Simulation summary

Crystal	Method	Remark	Energy required to break the bond at T = 0 K [eV]
the gas-phase dissociation GaF → Ga + F	r2SCAN-D4//ωB97X-D3(BJ)	not checked against measurements	5.99
reaction AsFCl(g) → AsF(g) + Cl(g)	CCSD(T)//ωB97X-D3(BJ)	not checked against measurements	3.21